DFT results

Compound, System, Method, Result
gaseous InMe2(dmae)⁺, "doublet, cation of: (2-dimethylaminoethoxo)dimethylindium", ωB97X-D3(BJ), In–C interatomic distance (central atom to ligand) 2.112 angstrom; In-O internuclear distance 2.367 angstrom; In-N internuclear distance 2.335 angstrom; angle C-In-C 150 degrees; smallest carbon–indium–nitrogen angle 102 degrees; largest ∠C–In–N 104 degrees
gaseous InMe2I⁺, "doublet, cation of: iododimethylindium", ωB97X-D3(BJ), In–C interatomic distance (central atom to ligand) 2.097 angstrom; In-I internuclear distance 2.959 angstrom; angle C-In-C 164 degrees; θ_C-In-I 98 degrees
gaseous InMe(PH3), name: methyl(phosphine)indium, ωB97X-D3(BJ), In-C internuclear distance 2.253 angstrom; In-P internuclear distance 3.210 angstrom; θ_C-In-P 73 degrees
gaseous InMe2(CH2SiMe3), name: dimethyl(trimethylsilylmethyl)indium, ωB97X-D3(BJ), In–C interatomic distance (central atom to ligand) 2.152 angstrom; smallest carbon–indium–carbon angle 118 degrees; ∠(C–In–C)_max 122 degrees
gaseous InMe(SiH3)⁺, "singlet, cation of: methyl(silyl)indium", ωB97X-D3(BJ), In-C internuclear distance 2.093 angstrom; In-Si internuclear distance 2.534 angstrom; θ_C-In-Si 180 degrees
the product complex of the gas-phase protolysis InCp + HCOOH → In(HCOO) + CpH, singlet, ωB97X-D3(BJ), distance between the In and C atoms whose bond is broken in the reaction 3.06 angstrom; bond order (Mayer) of the In–C bond broken on going from reactants to products 0.23; distance between the H and O atoms whose bond is broken in the reaction 5.10 angstrom; bond order (Mayer) of the H–O bond broken on going from reactants to products 0.00; In–O distance (bond formed in the reaction) 2.38 angstrom; In–O Mayer BO (bond made in the reaction) 0.67
gas-phase conversion of In(CH3)3 to In(CH3)2I via protonolysis by HI with release of CH4, -, ωB97X-D3(BJ), internuclear separation of the reacting In–C bond in the first reactant 2.15 angstrom; Mayer bond order of the reacting In-C bond in the first reactant 1.03; In partial charge in the first reactant (Hirshfeld scheme) 0.60 e; length of the reacting H–I bond in the second reactant 1.61 angstrom; Mayer bond order of the reacting H-I bond in the second reactant 0.99
gaseous InMe(SH)⁻, "singlet, anion of: methyl(sulfanyl)indium", ωB97X-D3(BJ), In-C internuclear distance 2.270 angstrom; In-S internuclear distance 2.579 angstrom; θ_C-In-S 91 degrees
In(CH3)2I···SiH2ICH3 product complex formed by gas-phase ligand exchange between In(CH3)3 and SiH2I2, spin multiplicity 1, ωB97X-D3(BJ), distance between the In and C atoms whose bond is broken in the reaction 4.10 angstrom; bond order (Mayer) of the In–C bond broken on going from reactants to products 0.00; distance between the Si and I atoms whose bond is broken in the reaction 3.95 angstrom; bond order (Mayer) of the Si–I bond broken on going from reactants to products 0.03; In–I distance (bond formed in the reaction) 2.69 angstrom; In–I Mayer BO (bond made in the reaction) 0.88
gaseous InMe(OSiMe3)⁺, "singlet, cation of: methyl(trimethylsiloxo)indium", ωB97X-D3(BJ), In–C interatomic distance (central atom to ligand) 2.070 angstrom; In-O internuclear distance 1.894 angstrom; θ_C-In-O 174 degrees
gaseous InMe2(GeH3), -, PBE0-D3(BJ), "distance from the central In to the ligand C atom 2.161 angstrom; distance from the central In to the ligand Ge atom 2.611 angstrom; q(In) of the central atom, IAO 0.82 e; q(In) of the central atom from Bader analysis 1.03 e"